Simulation summary

Q: What does ωB97M-V/SMD//B3LYP-D4 give for the second intermediate in the aqueous cleavage of the Si-Si bond of SiH3-SiH3 (a cluster model of silicon) by HF2⁻ (2 further explicit waters, etchant at 1 mol/L, associative path; at this point: with the bond broken and a new group on the center)?
A: The net atomic charge of the silicon centre from intrinsic atomic orbitals is 1.08 e, the IAO partial charge of the leaving silicon atom is -0.30 e and the Wiberg index of the Si–F bond just formed is 0.57.

Q: What does ωB97M-V/SMD//B3LYP-D4 give for the second intermediate in the aqueous cleavage of the Si-Si bond of SiH(OH)-SiH2 in the ring SiH(OH)(SiH2)5 (a cluster model of amorphous silicon) by HF2⁻ (3 further explicit waters, etchant at 1 mol/L, associative path; at this point: with the bond broken and a new group on the center)?
A: The net atomic charge of the silicon centre from intrinsic atomic orbitals is 1.27 e, the IAO partial charge of the leaving silicon atom is -0.30 e and the Wiberg index of the Si–F bond just formed is 0.58.

Q: What does ωB97M-V/SMD//B3LYP-D4 give for the third transition state in the aqueous cleavage of the Si-Si bond of Si(OH)3-Si(GeH3)3 (a cluster model of SiGe) by HF2⁻ (3 further explicit waters, etchant at 1 mol/L, associative path; at this point: 2 H transfers)?
A: The net atomic charge of the silicon centre from intrinsic atomic orbitals is 1.99 e and the IAO partial charge of the leaving silicon atom is -0.22 e.

Q: What does ωB97M-V/SMD//B3LYP-D4 give for the 2nd intermediate of water cleaving the Si–Ge bond of Si(OH)$_3$–Ge(GeH$_3$)$_3$ (cluster model, SiGe) in aqueous solution (3 further explicit waters, in pure water, associative path; at this point: with the bond broken and a new group on the center)?
A: The net atomic charge of the silicon centre from intrinsic atomic orbitals is 1.97 e and the IAO partial charge of the leaving germanium atom is -0.46 e.

Q: What does ωB97M-V/SMD//B3LYP-D4 give for IM2 (aqueous Si–Ge cleavage by HF$_2$⁻, Si(GeH$_3$)(OH)$_2$-GeH$_3$ cluster model of SiGe) (1 further explicit water, etchant at 1 mol/L, associative path; at this point: with the bond broken and a new group on the center)?
A: The net atomic charge of the silicon centre from intrinsic atomic orbitals is 1.60 e, the IAO partial charge of the leaving germanium atom is -0.35 e and the Wiberg index of the Si–F bond just formed is 0.59.

Task: estimate the ωB97M-V/SMD//B3LYP-D4 result for the second intermediate in the aqueous cleavage of the Si-P bond of SiH2(OH)-PH2 (a cluster model of phosphorus-doped silicon) by water (helped by NH3) (3 further explicit waters, etchant at 1 mol/L, associative path; at this point: with the bond broken and a new group on the center).
Answer: net atomic charge of the silicon centre from intrinsic atomic orbitals 1.36 e and IAO partial charge of the leaving phosphorus atom -0.64 e